Calculated properties

According to r2SCAN+rVV10, the reaction Si-CH3 + HBr → Si-Br + CH4 of one molecule with one Si-CH3 bond in porous organosilicate glass (SiCOH) with a CH3:Si ratio of 2:3 (Si₂₇C₁₈O₄₅H₅₄ model) (at one 1.84 Å bond picked for a low transition state, with the attacked Si bonded to 3 O and 1 C, and the leaving C to 3 H and 1 Si at angles of 111°, 111° and 112° to the bond, at the transition state) (remark: the glass is a bond-switching model) has a QTAIM charge of the attacked Si center of 3.16 e, a partial charge (Bader) on the leaving C of -0.31 e, a QTAIM charge of the molecule's Br atom of -0.70 e and an atoms-in-molecules (AIM) net charge of the transferred hydrogen of 0.00 e.

According to r2SCAN+rVV10, the reaction Si-O + CH3OH → Si-OCH3 + H-O of one molecule with one Si-O bond in phosphosilicate glass with one P to eight Si (modelled as Si32P4O74) (at one 1.61 Å bond picked as typical, with the attacked Si bonded to 4 O, and the leaving O to 2 Si at an angle of 132° to the bond, with the molecule beside it, before it reacts) (remark: the glass is a bond-switching model) has a QTAIM charge of the attacked Si center of 3.27 e, a partial charge (Bader) on the leaving O of -1.62 e, a QTAIM charge of the molecule's O atom of -1.18 e and an atoms-in-molecules (AIM) net charge of the transferred hydrogen of 0.62 e.